We ran HISS on a two-dimensional structure of InSe3 (indium selenide) (P1, triclinic) (1 layer) (remark: doubtful) and found that its CBM depth below vacuum is 3.78 eV.
When a two-dimensional structure of GaSBr (Pmn21, orthorhombic) (1 layer) is calculated with r2SCAN+D3(BJ), the CBM depth below vacuum is 4.04 eV.
When a two-dimensional structure of HfZrS2Se2 (P21/m, monoclinic) (2 layers) is calculated with r2SCAN+D3(BJ)-ATM (remark: doubtful: the k-points may have missed a band edge, or a crossing of bands), the CBM depth below vacuum is 5.16 eV.
When an InAlPSb(11-20) slab (R3m, rhombohedral) (4.2 Å film) is calculated with DFT-r2SCAN, the CBM depth below vacuum is 3.60 eV.
When a CaZnPH(11-20) slab (P63mc, hexagonal) (7.9 Å film) is calculated with r2SCAN+rVV10, the CBM depth below vacuum is 2.59 eV.
When a two-dimensional structure of ZrSSe (Pmn21, orthorhombic) (3 layers) is calculated with r2SCAN+D3(BJ)-ATM (remark: doubtful), the CBM depth below vacuum is 5.19 eV.
We ran DFT-PBEsol on the (010) facet of KAuCl2 (potassium gold chloride) (C2/m, monoclinic) (14.8 Å film) and found that its CBM depth below vacuum is 2.53 eV.
When an InGa4AsSb4(010) slab (Cm, monoclinic) (6.5 Å film) is calculated with DFT-r2SCAN, the CBM depth below vacuum is 4.55 eV.
In experiments on ZrO2 (phase not stated), the electron affinity is 2.5 eV. When the (001) facet of zirconia (ZrO2) (C2/m, monoclinic) (13.0 Å film) is calculated with DFT (LDA), the CBM depth below vacuum is 4.40 eV.
When a two-dimensional structure of PtSSe (C2/m, monoclinic) (1 layer) is calculated with r2SCAN+D3(BJ), the CBM depth below vacuum is 4.51 eV.
We ran HSE06+D3 on a two-dimensional structure of indium monosulfide (InS) (R-3m, rhombohedral) (3 layers) and found that its CBM depth below vacuum is 4.41 eV.
We ran DFT-PBEsol on the (100) surface of RbLi2F3 (I4/mmm) (3.9 Å film) and found that its CBM depth below vacuum is 1.07 eV.
We ran DFT-HSE06 on the (010) facet of BaLaAgS3 (barium lanthanum silver sulfide) (P21/m, monoclinic) (4.2 Å film) and found that its CBM depth below vacuum is 1.75 eV.
When the (001) surface of Rb2ZrCl2I4 (C2/m) (12.8 Å film) is calculated with sX-LDA, the CBM depth below vacuum is 3.67 eV.
We ran DFT-PBEsol on the (11-20) facet of MgCdHg3S5 (magnesium cadmium mercury sulfide) (R3m, rhombohedral) (8.3 Å film) and found that its CBM depth below vacuum is 4.59 eV.
When the (11-20) surface of Li3CuCl4 (R3m) (7.6 Å film) is calculated with HLE16, the CBM depth below vacuum is 2.42 eV.